Calculated properties

Formula & Symmetry & System & Theory & Remark & Result \\
\hline
Bi4 Se7 Si1 & P-3m1 & - & r2SCAN+rVV10 & - & total magnetic moment per atom 0.0 Bohr magnetons per atom \\
ordered Mg0.4Cd0.6Te0.2S0.8 & I-4m2 & Cu incorporated on the Mg sublattice & r2SCAN+rVV10, against HSE06's band edges & - & acceptor energy level EA measured from the top of the valence band 0.98 eV; energy separation between the deepest defect level and the nearest band edge 0.79 eV \\
MgGaGeN3 & Cc & - & DFT-r2SCAN & - & bulk elastic modulus 173 GPa \\
Al2 B2 Cr1 Mo1 & Amm2 & - & DFT-r2SCAN & - & bulk elastic modulus 214 GPa \\
Al12 Hf1 O24 Se2 Sr7 & Cm & - & DFT-r2SCAN & - & ΔHf -3.2 eV/atom \\
Mn7 O12 Y1(321) & Im-3 & - & DFT-r2SCAN & - & surface formation energy 1.2 J/m² \\
Ba7Sr8VO4(O2)14 & P1 & - & r2SCAN0 & - & calculated Eg^dir 3.13 eV; density 4.97 g/cm³; E_compound − E_competing phases 130 meV/atom \\
Ce1 F6 Mo1 & Fm-3m & - & r2SCAN+U & the magnetic order is undecided & maximum local magnetic moment 1.76 Bohr magnetons; magnetization 0.00 T; energy change from FM to the most stable non-FM ordering -1 meV per magnetic atom \\
hexagonal TaSi2 & - & single iridium impurity atom & DFT-r2SCAN & - & ΔH_sol(Ir on Si site) 0.76 eV; heat of solution of iridium on the silicon sublattice at the solubility limit 2.24 eV; ΔV per Ir-for-Si substitution 4.9 Å^3 \\
Al2 Rh3 Zn1 & P-3m1 & - & DFT-r2SCAN & - & total magnetic moment per atom 0.0 Bohr magnetons per atom \\
Hf2Ni3Si4 & Cmce & (101) surface & DFT-r2SCAN & - & energy of oxygen adsorption with the regularized-restored SCAN (r²SCAN) functional -1.92 eV; energy of carbon adsorption with the regularized-restored SCAN (r²SCAN) functional 2.17 eV; r2SCAN-calculated ΔΔE_ads(C − O) 4.09 eV \\
Mn1 Ta8(110) & I4/mmm & - & DFT-r2SCAN & - & work function φ 4.8 eV \\